## ordered Ba0.5Sr0.5TeO4 (P-3m1, no. 164)
r2SCAN meta-GGA results
bulk modulus K: 47 GPa

## cubic TaC, +1.6% biaxial strain in the (001) plane
rVV10 results
remark: doubtful
strain energy: 13.34 meV atom⁻¹

## Al2O3 (Pbca)
DD-RSH-CAM results
calculated Eg^dir: 9.814 eV
experiment: Al2O3 (α, R-3c): band gap 8.7 eV (single crystal)

## ScIr2In (Fm-3m, no. 225)
HSEsol results
calculated bandgap energy: 0.00 eV

## Sb4MnSe8 (R-3m, no. 166)
rev-vdW-DF2 results
N(E) within ~0.4 eV of EF: 0.401 states/eV per atom
spin polarisation of the electronic states near the Fermi level: 12.04 %
largest on-site spin moment: 3.665 μ_B

## HgIn4As4Se (R3m, no. 160)
vdW-DF2 results
formation enthalpy: -0.19 eV per atom

## HfMn2Ni9 (P4/mmm, no. 123), +0.75% uniaxial strain along [100]
GGA-PBEsol results
N(E) within ~0.4 eV of EF: 0.955 states/eV per atom
spin polarisation of the electronic states near the Fermi level: 15.82 %
largest on-site spin moment: 3.167 μ_B
strain energy: 0.340 meV atom⁻¹
uniaxial stress (+ tensile, − compressive): 1.301 GPa

## W2MoS2Se4 (P3m1, no. 156)
r2SCAN meta-GGA results
calculated bandgap energy: 0.77 eV